Computed values

Task: estimate the rMS-RPBEl result for orthorhombic Sn₄In₂Pd₃Ni₃ (Imm2, orthorhombic) (remark: doubtful: it includes the strain energy of another functional's geometry).
Answer: E_mix (ref. Ni₃InSn₂ and Pd₃InSn₂, both P6/mmm) 23.27 meV atom⁻¹